DFT results

Formula, System, Method, Remark, Result
amorphous TiO2 with 4.1 OH/nm², "reaction C6H11O* + H2O → C6H12O + OH* at a full inhibitor layer of 3-hexyne (bound by hexyne + H* → C6H11*; 2.7 per nm²), 1.46 nm² cell, gas at 10 Pa", transition-state theory on HSE06-D3(BJ)//r2SCAN+rVV10, r2SCAN+rVV10 missed its lab check on layers' densities and losses; one patch of a glass that a learned potential made; the loss may only thin the layer, "log10(r_net / s⁻¹) per site at 150 °C, competing reactions neglected -1.9; log10(r_net / s⁻¹) per site at 250 °C, competing reactions neglected -1.4; log10(r_net / s⁻¹) per site at 350 °C, competing reactions neglected -1.1; log10(r_net / s⁻¹) per site at 450 °C, competing reactions neglected -0.9"
amorphous MoO3 with 4.1 OH per nm² (a model of molybdenum's native oxide), "reaction O-H* + HfCpCl3 → O-Hf(C5H5)Cl2* + HCl (HfCpCl3 = trichloro(cyclopentadienyl)hafnium), 1.46 nm² cell, gas at 10 Pa", transition-state theory on optB88-vdW//r2SCAN+rVV10, r2SCAN+rVV10 missed its lab check on sticking probabilities; one patch of a glass that a learned potential made, "log10(r_net / s⁻¹) per site at 150 °C, competing reactions neglected 2.8; log10(r_net / s⁻¹) per site at 250 °C, competing reactions neglected 2.5; log10(r_net / s⁻¹) per site at 350 °C, competing reactions neglected 2.3; log10(r_net / s⁻¹) per site at 450 °C, competing reactions neglected 2.0"
clean (100)-oriented TiN surface, "reaction SiMe2(NMe2)2 → SiMe2(NMe2)* + NMe2* (SiMe2(NMe2)2 = bis(dimethylamino)dimethylsilane), 1.16 nm² cell, gas at 10 Pa", transition-state theory on r2SCAN+rVV10, "this method missed its lab check on sticking probabilities; the product can fall back, so it assumes a further step that takes 1 s", "log10(r_net / s⁻¹) per site at 150 °C, competing reactions neglected -0.9; log10(r_net / s⁻¹) per site at 250 °C, competing reactions neglected -1.8; log10(r_net / s⁻¹) per site at 350 °C, competing reactions neglected -3.6; log10(r_net / s⁻¹) per site at 450 °C, competing reactions neglected -5.2"
amorphous Al2O3 with 7.2 OH/nm², "reaction [C8H17S]* + Mo(CO)6 → [C8H17S]Mo(CO)5* + CO at a full inhibitor layer of 1-octanethiol (bound by OctSH + OH* → C8H17S* + H2O; 4.5 per nm²), 1.11 nm² cell, gas at 10 Pa", transition-state theory on optB88-vdW//r2SCAN+rVV10, not checked against measurements; a higher saddle may lie on the way; an unconfirmed saddle; one patch of a glass that a learned potential made; the separated products may be too high; the slab has a lower form; with estimated vibrations, "log10(r_net / s⁻¹) per site at 150 °C, competing reactions neglected -26.0; log10(r_net / s⁻¹) per site at 250 °C, competing reactions neglected -21.0; log10(r_net / s⁻¹) per site at 350 °C, competing reactions neglected -17.6"
hydroxylated m-ZrO2(-111) with 4.5 bridging OH/nm², "reaction Ru(dmbd)(CO)3 → Ru(dmbd)(CO)2* + CO (Ru(dmbd)(CO)3 = tricarbonyl(2,3-dimethylbutadiene)ruthenium), 1.33 nm² cell, gas at 10 Pa", transition-state theory on ωB97M-V//r2SCAN+rVV10, r2SCAN+rVV10 missed its lab check on sticking probabilities, "log10(r_net / s⁻¹) per site at 150 °C, competing reactions neglected -8.2; log10(r_net / s⁻¹) per site at 250 °C, competing reactions neglected -7.1; log10(r_net / s⁻¹) per site at 350 °C, competing reactions neglected -6.2; log10(r_net / s⁻¹) per site at 450 °C, competing reactions neglected -5.6"
bare Mo(110) slab, "reaction Mo(CO)6 → Mo(CO)5* + CO* at a full inhibitor layer of butyl(dimethylamino)dimethylsilane (bound by SiMe2(nBu)(NMe2) → SiC8H20N* + ½ H2; 2.0 per nm²), less one molecule per cell,, 1.54 nm² cell, gas at 10 Pa", transition-state theory on rev-vdW-DF2//r2SCAN+rVV10, not checked against measurements; with estimated vibrations, "log10(r_net / s⁻¹) per site at 150 °C, competing reactions neglected 4.2; log10(r_net / s⁻¹) per site at 250 °C, competing reactions neglected 4.2; log10(r_net / s⁻¹) per site at 350 °C, competing reactions neglected 4.1"
amorphous HfO2 with 6.7 OH/nm², "reaction O-[C3H9Si]* + HfCp2Me2 → O-Hf(C5H5)2Me* + [C3H9Si]Me (HfCp2Me2 = bis(cyclopentadienyl)dimethylhafnium) at a full inhibitor layer of (dimethylamino)trimethylsilane (bound by SiMe3(NMe2) + H* → SiC3H9* + C2H7N; 2.5 per nm²), less one molecule per cell,, 1.19 nm² cell, gas at 10 Pa", transition-state theory on r2SCAN+rVV10, not checked against measurements; a higher saddle may lie on the way; an unconfirmed saddle; one patch of a glass that a learned potential made; with estimated vibrations, "log10(r_net / s⁻¹) per site at 150 °C, competing reactions neglected -30.1; log10(r_net / s⁻¹) per site at 250 °C, competing reactions neglected -24.9; log10(r_net / s⁻¹) per site at 350 °C, competing reactions neglected -21.3"
amorphous SiO2 with 4.1 OH/nm², "reaction O-H* + HfCp(OMe)3 → O-Hf(OMe)3* + CpH (HfCp(OMe)3 = (cyclopentadienyl)trimethoxohafnium), 1.45 nm² cell, gas at 10 Pa", transition-state theory on ωB97M-V//r2SCAN+rVV10, r2SCAN+rVV10 missed its lab check on sticking probabilities; one patch of a glass that a learned potential made; the adsorbed and transition states count from slightly different forms of the surface; the reference surface relaxed to a lower form; the slab has a lower form; with estimated vibrations, "log10(r_net / s⁻¹) per site at 150 °C, competing reactions neglected -2.8; log10(r_net / s⁻¹) per site at 250 °C, competing reactions neglected -3.3; log10(r_net / s⁻¹) per site at 350 °C, competing reactions neglected -3.7; log10(r_net / s⁻¹) per site at 450 °C, competing reactions neglected -3.9"